Calculated properties

compound  system  method  remark  result
Si(001)-(2×1) with all other surface sites capped by H  reaction BH3(g) → BH2* + H* (dissociative adsorption; BH2 goes to the Ge atom and H to the Si atom) at the two atoms of one dimer (bare Si and bare Ge), 2.36 nm² surface cell  r2SCAN+rVV10  other bonds change too  ΔE_ZPE of the product state, referenced to the separated reactants 0.08 eV
otherwise clean Si(001)-2×1, calculated in a cell of four dimers  reaction H* + H* → H2(g) (recombinative desorption) at neighbouring atoms of two dimers in one row (Si-H and Si-H), 1.18 nm² cell  r2SCAN+rVV10  a bare dimer is flat rather than buckled in some state; a state with two lone dangling bonds may have a lower, spin-polarized form  ZPE(separated products) − ZPE(initial state) -0.16 eV
α-cristobalite SiO₂(101) surface with 4.9 single silanols/nm²  etch step (*O)3Hf(OH) + HF(g) → (*O)3HfF + H2O(g) (HF replacing OH; Hf in place of the reacting Si atom), 1.63 nm² surface cell  r2SCAN+rVV10  -  zero-point contribution to ΔE_rxn from separated reactants to separated products 0.03 eV
amorphous SiOₓ with x = 1.75 (modelled as Si40O70)  reaction Si-O + HF → Si-F + H-O of one molecule with one Si-O bond, at one 1.62 Å bond picked as typical, with the attacked Si bonded to 4 O, and the leaving O to 2 Si at an angle of 135° to the bond  r2SCAN+rVV10  the glass is a bond-switching model; the attacked bond doesn't fully break  ΔZPE of reaction (vs. free molecule + bare glass) 0.12 eV
a-Si₃N₄  reaction Si-N + HF → Si-F + H-N of one molecule with one Si-N bond, one representative bond, d(Si–N) = 1.75 Å, forming ∠Si–N–Si = 113° and 123°, attacked Si bound to 4 N, leaving N to 3 Si  r2SCAN+rVV10  a learned potential made the glass; other bonds change too; the molecule splits at another bond first; the attacked bond doesn't fully break  ΔZPE of reaction (vs. free molecule + bare glass) 0.13 eV
bare ZrN(100) surface  etch step HBr(g) → Br (on 1 Zr) + H (on 1 N) (HBr splitting its H-Br bond, starting over Zr and N), 1.36 nm² surface cell  r2SCAN+rVV10  -  zero-point contribution to the reaction energy, referenced to the separated reactants and taken to the product 0.13 eV